When Mn6CoFe5 (space group Immm, no. 71) is calculated with DFT (PBEsol) (remark: doubtful), the net magnetic moment μ is 0.07 μ_B/atom. When Eu2H3I (space group P-3m1) is calculated with HSE06 hybrid DFT, the net magnetic moment μ is 2.33 μ_B/atom. In the lab, unstrained Ni3Al (L12, Pm-3m) shows a saturation moment per atom of 0.0575 μB. We ran DFT (PBEsol) on γ′-trinickel aluminide (+1.6% uniaxial strain along [111], other dimensions held) and found that its net magnetic moment μ is 0.17 μ_B/atom. When CuNi2Co7 (space group P3m1, no. 156) (-2.4% uniaxial strain along [0001]) is calculated with r2SCAN meta-GGA, the net magnetic moment μ is 1.39 μ_B/atom. We ran DFT (PBEsol) on Co3IrNi2 (space group P2/m) and found that its net magnetic moment μ is 1.06 μ_B/atom. When NiCo2 (space group C2/m, no. 12) is calculated with r2SCAN meta-GGA, the net magnetic moment μ is 1.45 μ_B/atom. When O (space group P42/mnm) (at 3 GPa) is calculated with PBEsol+D3, the net magnetic moment μ is 1.00 μ_B/atom. We ran HSE06 hybrid DFT on ordered Hf0.25Zr0.75CoPtIn (space group P-43m, no. 215) and found that its net magnetic moment μ is 0.49 μ_B/atom. We ran rVV10 on MoNbTi2Se8 (space group Cm, no. 8) and found that its net magnetic moment μ is 0.08 μ_B/atom. When CoIrRu4Si2 (space group P-4m2, no. 115) is calculated with DFT-LDA, the net magnetic moment μ is 0.01 μ_B/atom. When CoRuNi2 (space group Pmm2) (Pmm2 order) is calculated with BEEF-vdW, the net magnetic moment μ is 0.54 μ_B/atom. We ran mBEEF on Mn3CrMo4 (space group P4/mmm, no. 123) (+3% biaxial strain in the (001) plane, other dimensions held) (remark: doubtful) and found that its net magnetic moment μ is 0.58 μ_B/atom.